The (001) facet of C54-TiSi$_{2}$ (6.4 Å film) was studied in PET-MAD-S 1.6 (machine-learned potential), where its surface energy equals 1.97 J/m². The (100) facet of ordered InP$_{0.8}$As$_{0.2}$ [#119] (4.2 Å film) was studied in DFT-r2SCAN (remark: doubtful: it includes the strain energy of another functional's geometry), where its surface energy equals 0.55 J/m². The (100) facet of HfWO$_{4}$ [#4] (9.8 Å film) was studied in PET-OMAD-S (machine-learned potential), where its surface energy equals 1.24 J/m². The (110) facet of chalcopyrite CuInS$_{2}$ [#122] (3.9 Å film) was studied in MACE-MPA-0+D3(BJ) (machine-learned potential), where its surface energy equals 0.59 J/m². Within SevenNet-0 (machine-learned potential), the (0001) facet of hcp Au (7.3 Å film) is found to have a surface energy of 0.70 J/m². In the lab, Au (Fm-3m) shows a mean surface energy of 1.35 J/m². Within PET-OMat-S (machine-learned potential), the (100) surface of Co2NiSi6 [I4/mmm] (5.6 Å film) is found to have a surface energy of 1.58 J/m². Within WC, the (010) facet of VWGe$_{2}$Si$_{2}$ [#65] (4.0 Å film) (remark: doubtful: it includes the strain energy of another functional's geometry) is found to have a surface energy of 1.98 J/m². The (100) surface of GeSiO4 [Cmmm] (12.3 Å film) was studied in DFT-r2SCAN, where its surface energy equals 1.33 J/m².